Calculated properties

crystal; space group; system; theory; strain normal to the (11-20) plane [%]
Cu2CdSnO4; P-3m1; -0.8% biaxial strain in the (11-20) plane; r²SCAN; 0.945